Simulation summary

We ran PBE0-D3(BJ) on r2SCAN+rVV10 geometries on the reaction Si-O + H2S → Si-SH + H-O of one molecule with one Si-O bond in HfSiO4 glass (single Si–O bond (1.61 Å) chosen for low TS and product energies, attacked Si with 4 O neighbours, leaving O with 1 Si and 1 Hf neighbours at an angle of 137° to the bond) (remark: a learned potential made the glass) and found that its computed gap of the cell at Γ (before the molecule comes) is 6.72 eV and its computed gap of the cell at Γ (with the molecule beside it, before it reacts) is 6.37 eV.
We ran PBE0-D3(BJ) on r2SCAN+rVV10 geometries on the reaction Hf-O + HCl → Hf-Cl + H-O of one molecule with one Hf-O bond in amorphous Hf2Si2O5N2 (at one 2.22 Å bond picked as typical, with the attacked Hf bonded to 4 O and 2 N, and the leaving O to 1 Si and 2 Hf at angles of 93° and 135° to the bond) (remark: a learned potential made the glass; the molecule splits at another bond first) and found that its computed gap of the cell at Γ (in the product) is 5.20 eV.
We ran PBE0-D3(BJ) on r2SCAN+rVV10 geometries on the reaction Zr-O + NH3 → Zr-NH2 + H-O of one molecule with one Zr-O bond in ZrSiO4 glass (representative scissile bond of 1.99 Å, attacked Zr center 6-fold coordinated by O, departing O 3-fold by Zr, angled 107° and 119° from that bond) (remark: a learned potential made the glass; the attacked bond doesn't fully break) and found that its computed gap of the cell at Γ (at the transition state) is 5.96 eV and its computed gap of the cell at Γ (in the product) is 6.06 eV.
When the reaction Ge-Se + H2S → Ge-SH + H-Se of one molecule with one Ge-Se bond in GeSe2 glass (attack on Ge bonded to 4 Se, cleaving one typical 2.39 Å bond to Se that bridges 2 Ge at 80°) is calculated with PBE0-D3(BJ) on r2SCAN+rVV10 geometries (remark: a learned potential made the glass), the computed gap of the cell at Γ (before the molecule comes) is 2.39 eV, the computed gap of the cell at Γ (with the molecule beside it, before it reacts) is 2.38 eV, the computed gap of the cell at Γ (at the transition state) is 2.35 eV and the computed gap of the cell at Γ (in the product) is 2.31 eV.
When the reaction P-O + HBr → P-Br + H-O of one molecule with one P-O bond in phosphosilicate glass with one P to eight Si (modelled as Si32P4O74) (at one 1.55 Å bond picked as typical, with the attacked P bonded to 4 O, and the leaving O to 1 P and 1 Si at an angle of 152° to the bond) is calculated with PBE0-D3(BJ) on r2SCAN+rVV10 geometries (remark: the glass is a bond-switching model), the computed gap of the cell at Γ (before the molecule comes) is 7.79 eV, the computed gap of the cell at Γ (with the molecule beside it, before it reacts) is 6.40 eV, the computed gap of the cell at Γ (at the transition state) is 4.82 eV and the computed gap of the cell at Γ (in the product) is 7.34 eV.
We ran r2SCAN+rVV10 on the reaction Al-O + HCl → Al-Cl + H-O of one molecule with one Al-O bond in Al2SiO5 glass (representative scissile bond of 1.91 Å, attacked Al center 6-fold coordinated by O, departing O 3-fold by Al, angled 95° and 164° from that bond) (remark: a learned potential made the glass; the molecule falls apart with no barrier) and found that its computed gap of the cell at Γ (in the product) is 4.74 eV.
When the reaction Nb-O + HCl → Nb-Cl + H-O of one molecule with one Nb-O bond in Nb2O5 glass (attack on the Nb of an NbO5 unit at one 2.09 Å bond chosen for a low saddle point, leaving O shared by 2 Nb with a bridging angle of 127°) is calculated with r2SCAN+rVV10 (remark: a learned potential made the glass; the molecule falls apart with no barrier; the attacked bond doesn't fully break), the computed gap of the cell at Γ (in the product) is 3.13 eV.
We ran PBE0-D3(BJ) on r2SCAN+rVV10 geometries on the reaction Si-O + HCl → Si-Cl + H-O of one molecule with one Si-O bond in amorphous SiO2 of ordinary density, built by bond switching (at one 1.61 Å bond picked as typical, with the attacked Si bonded to 4 O, and the leaving O to 2 Si at an angle of 146° to the bond) (remark: the glass is a bond-switching model; the attacked bond doesn't fully break) and found that its computed gap of the cell at Γ (at the transition state) is 7.23 eV and its computed gap of the cell at Γ (in the product) is 7.52 eV.
We ran PBE0-D3(BJ) on r2SCAN+rVV10 geometries on the reaction Si-H + HBr → Si-Br + H2 of one molecule with one Si-H bond in hydrogenated amorphous Si network (H12Si108) in which 10% of the atoms are H (low-product site with a 1.5 Å Si–H bond, target Si bound to 1 H and 3 Si, leaving H bound to 1 Si) (remark: a learned potential made the glass) and found that its computed gap of the cell at Γ (before the molecule comes) is 2.23 eV, its computed gap of the cell at Γ (with the molecule beside it, before it reacts) is 2.23 eV, its computed gap of the cell at Γ (at the transition state) is 2.13 eV and its computed gap of the cell at Γ (in the product) is 2.21 eV.
When the reaction Zn-O + H2 → Zn-H + H-O of one molecule with one Zn-O bond in ZnSnO3 glass (attack at Zn in 5-fold O coordination, breaking a typical 2.06 Å bond to O, which has 2 Sn and 2 Zn nearest neighbors and bond angles of 104°, 109° and 110° with that bond) is calculated with PBE0-D3(BJ) on r2SCAN+rVV10 geometries (remark: a learned potential made the glass; reducing the cations instead may be far more favourable; the attacked bond doesn't fully break; a higher saddle may lie on the way), the computed gap of the cell at Γ (at the transition state) is 2.53 eV.
When the reaction Ga-O + H2 → Ga-H + H-O of one molecule with one Ga-O bond in amorphous Ga2O3 (at one 1.78 Å bond picked for a low transition state and for a low product, with the attacked Ga bonded to 4 O, and the leaving O to 2 Ga at an angle of 140° to the bond) is calculated with PBE0-D3(BJ) on r2SCAN+rVV10 geometries (remark: a learned potential made the glass), the computed gap of the cell at Γ (before the molecule comes) is 4.38 eV and the computed gap of the cell at Γ (with the molecule beside it, before it reacts) is 4.50 eV.
When the reaction La-O + HCl → La-Cl + H-O of one molecule with one La-O bond in LaAlO3 glass (attack on the La of an LaO6 unit at one 2.28 Å bond chosen for a low saddle point, leaving O shared by 3 La at 103° and 114° to that bond) is calculated with PBE0-D3(BJ) on r2SCAN+rVV10 geometries (remark: a learned potential made the glass), the computed gap of the cell at Γ (before the molecule comes) is 6.04 eV.
When the reaction Al-O + NH3 → Al-NH2 + H-O of one molecule with one Al-O bond in Al3O3N glass (at one 1.78 Å bond picked for a low transition state and for a low product, with the attacked Al bonded to 4 O and 1 N, and the leaving O to 3 Al at angles of 131° and 134° to the bond) is calculated with PBE0-D3(BJ) on r2SCAN+rVV10 geometries (remark: a learned potential made the glass; the attacked bond doesn't fully break), the computed gap of the cell at Γ (at the transition state) is 5.63 eV and the computed gap of the cell at Γ (in the product) is 5.51 eV.
When the reaction Si-CH3 + HBr → Si-Br + CH4 of one molecule with one Si-CH3 bond in porous organosilicate glass (SiCOH) with a CH3:Si ratio of 2:3 (Si27C18O45H54 model) (1.84 Å bond selected for a low-energy activated complex, first shell of 3 O and 1 C for the attacked Si, 3 H and 1 Si for the leaving C, Si–C–neighbor angles 111°, 111°, 112°) is calculated with PBE0-D3(BJ) on r2SCAN+rVV10 geometries (remark: the glass is a bond-switching model), the computed gap of the cell at Γ (before the molecule comes) is 7.70 eV, the computed gap of the cell at Γ (with the molecule beside it, before it reacts) is 7.35 eV, the computed gap of the cell at Γ (at the transition state) is 5.58 eV and the computed gap of the cell at Γ (in the product) is 7.53 eV.
We ran PBE0-D3(BJ) on r2SCAN+rVV10 geometries on the reaction Si-H + H2 → Si-H + H2 of one molecule with one Si-H bond in hydrogenated amorphous silicon carbon nitride (SiCN:H) with 21 at.% H (model composition Si46N32C26H28) (for a representative 1.49 Å bond between the Si under attack (bound to 1 H, 2 N, 1 C) and the leaving-group H (bound to 1 Si)) (remark: the glass is a bond-switching model; this glass's gap and easiest reactions may be those of defects) and found that its computed gap of the cell at Γ (before the molecule comes) is 3.19 eV, its computed gap of the cell at Γ (with the molecule beside it, before it reacts) is 3.19 eV, its computed gap of the cell at Γ (at the transition state) is 3.19 eV and its computed gap of the cell at Γ (in the product) is 3.19 eV.
When the reaction Si-CH3 + H2S → Si-SH + CH4 of one molecule with one Si-CH3 bond in hydrogenated amorphous silicon carbide (SiC:H) with 42% H (modelled as Si40C44H60) (at one 1.87 Å bond picked for a low transition state, with the attacked Si bonded to 1 H and 3 C, and the leaving C to 3 H and 1 Si at angles of 107°, 112° and 114° to the bond) is calculated with PBE0-D3(BJ) on r2SCAN+rVV10 geometries (remark: the glass is a bond-switching model), the computed gap of the cell at Γ (before the molecule comes) is 4.32 eV, the computed gap of the cell at Γ (with the molecule beside it, before it reacts) is 4.35 eV, the computed gap of the cell at Γ (at the transition state) is 3.63 eV and the computed gap of the cell at Γ (in the product) is 4.30 eV.
When the reaction Si-H + NH3 → Si-NH2 + H2 of one molecule with one Si-H bond in Si-rich a-SiN:H with 13 at.% H (Si52N56H16 model) (at one 1.48 Å bond picked as typical, with the attacked Si bonded to H at 1.48, N at 1.75, N at 1.77 and Si at 2.41 Å, and the leaving H to 1 Si) is calculated with PBE0-D3(BJ) on r2SCAN+rVV10 geometries (remark: the glass is a bond-switching model), the computed gap of the cell at Γ (before the molecule comes) is 4.09 eV, the computed gap of the cell at Γ (with the molecule beside it, before it reacts) is 3.98 eV, the computed gap of the cell at Γ (at the transition state) is 4.01 eV and the computed gap of the cell at Γ (in the product) is 4.11 eV.
When the reaction Si-N + HCl → Si-Cl + H-N of one molecule with one Si-N bond in Si4O5N2 glass (attack on the Si of an SiN4 unit at one 1.62 Å bond chosen for a low saddle point, leaving N shared by 2 Si with a bridging angle of 142°) is calculated with PBE0-D3(BJ) on r2SCAN+rVV10 geometries (remark: a learned potential made the glass), the computed gap of the cell at Γ (before the molecule comes) is 5.80 eV and the computed gap of the cell at Γ (with the molecule beside it, before it reacts) is 5.81 eV.
When the reaction In-O + NH3 → In-NH2 + H-O of one molecule with one In-O bond in InGaZnO4 glass (for one 2.19 Å In–O linkage taken as typical, its attacked In having 6 bonds to O and its outgoing O bridging 4 In at 108°, 112° and 139° to the linkage) is calculated with PBE0-D3(BJ) on r2SCAN+rVV10 geometries (remark: a learned potential made the glass), the computed gap of the cell at Γ (before the molecule comes) is 3.42 eV and the computed gap of the cell at Γ (with the molecule beside it, before it reacts) is 3.33 eV.
We ran PBE0-D3(BJ) on r2SCAN+rVV10 geometries on the reaction Te-O + HF → Te-F + H-O of one molecule with one Te-O bond in amorphous TeO2 (at one 1.84 Å bond picked for a low transition state and for a low product, with the attacked Te bonded to 3 O, and the leaving O to 1 Te) (remark: a learned potential made the glass; the molecule splits at another bond first; the attacked bond doesn't fully break) and found that its computed gap of the cell at Γ (in the product) is 4.60 eV.
When the reaction Ge-S + H2S → Ge-SH + H-S of one molecule with one Ge-S bond in GeS2 glass (attack on the Ge of an GeS3 unit at one 2.15 Å bond chosen for a low saddle point, leaving S shared by 2 Ge with a bridging angle of 105°) is calculated with r2SCAN+rVV10 (remark: a learned potential made the glass; the attacked bond doesn't fully break), the computed gap of the cell at Γ (at the transition state) is 1.70 eV and the computed gap of the cell at Γ (in the product) is 1.66 eV.
When the reaction Se-Se + HF → Se-F + H-Se of one molecule with one Se-Se bond in amorphous As2Se3 (at one 2.35 Å bond picked for a low transition state, with the attacked Se bonded to 1 Se and 1 As, and the leaving Se to 1 Se and 1 As at an angle of 92° to the bond) is calculated with PBE0-D3(BJ) on r2SCAN+rVV10 geometries (remark: a learned potential made the glass), the computed gap of the cell at Γ (before the molecule comes) is 2.62 eV and the computed gap of the cell at Γ (with the molecule beside it, before it reacts) is 2.60 eV.
When the reaction Mg-O + H2 → Mg-H + H-O of one molecule with one Mg-O bond in MgSiO3 glass (for one 2.01 Å bond chosen for a low-energy transition state, attacked Mg bonded to 4 O, leaving O bonded to 1 Si and 3 Mg at 88°, 91° and 122° to that bond) is calculated with PBE0-D3(BJ) on r2SCAN+rVV10 geometries (remark: a learned potential made the glass; a higher saddle may lie on the way), the computed gap of the cell at Γ (at the transition state) is 5.70 eV.